| formula | system | theory | remark | Δ‡G at 25 °C (greatest increase from the reactants or any preceding local minimum) [kJ/mol] | base-10 logarithm of the per-bond Eyring rate in s⁻¹ at 25 °C and an etchant concentration of 1 mol L⁻¹ |
|---|---|---|---|---|---|
| reaction of the HF$_{2}$⁻ anion with In(OH)F(H$_{2}$O)–OIn(OH)$_{2}$(H$_{2}$O) (model compound for In$_{2}$O$_{3}$) that cleaves the In–O linkage in water | 3 added explicit waters, c(etchant) = 1 mol/L, via initial addition of the new group to the metal | PBE0-D3(BJ)/SMD//B3LYP-D4 | this method missed its lab check; rough, as its top isn't a saddle; the metal has fewer neighbors than in many solids, so may react far more easily than its film; the metal may hold too few waters; ωB97M-V's barriers on metals are below measured ones; forms with a further bridge, which can be much lower, were left out | 42.9 | 5.3 |
| aqueous oxidation of the Si-Si bond of SiH(OSiH3)2-SiH3 (a cluster model of silicon's native oxide) by HO2⁻ | 3 additional explicit water molecules, 1 M etchant, stepwise oxidation | ωB97M-V/SMD//B3LYP-D4 | this method missed its lab check | 34.6 | 6.7 |